First-principles data

GGA-PBEsol gives the (10-10) surface of Sc2GeN [P63/mmc] an electron work function of 3.29 eV.
HSE predicts that CaCeH6Re [F-43m, No. 216] has a calculated electronic band gap of 2.64 eV.
r²SCAN gives Al5CeNi2 [Immm, No. 71] a net spin moment of 0.00 μB per atom.
PBE0 predicts that BaFMgP [P4/nmm, No. 129] has a calculated minimum direct band gap of 3.13 eV, a density of 3.97 g/cc and an energy relative to competing phases of -19 meV atom⁻¹.
r2SCAN+rVV10 gives Ta2Pd [Fmmm] a net spin moment of 0.00 μB per atom.
r2SCAN+rVV10 predicts that BaCu2Ga [R-3m] has a net spin moment of 0.00 μB per atom.
r²SCAN gives CuGa2Pr [Cmmm, No. 65] a density of 7.23 g/cc, an energy relative to competing phases of 31 meV atom⁻¹ and a Fermi-level density of states of 0.58 per eV per atom.
HSE06+D3 predicts that ordered GaSe0.75S0.25 [P-6m2, No. 187] has a formation energy of -0.69 eV/atom.